Simulation summary

HSE predicts that a (100) film of PdBaGe₃ (approximately 9 Å thick, with Pt on the outermost Pd sites) has a WF of 3.9 eV.
WC gives the (100) facet of PtRh₂ (space group I4/mmm) (t_film = 5.4 Å) a WF of 4.9 eV.
GGA-PBEsol gives the (100) facet of Ni₃PtCr (space group C2/m) (t_film = 19.0 Å) a WF of 4.6 eV.
MS-PBEl predicts that the (001) facet of AgY₂Se (space group Cmcm) (t_film = 8.3 Å) has a WF of 3.1 eV.